First-principles data

CsRbSe [F-43m] / RS-DDH / calculated direct band gap: 3.950 eV
Al2Mg2S3Te2 [P-3m1, #164], at a pressure of 4.5 GPa / DD-RSH-CAM+SOC / calculated direct band gap: 3.997 eV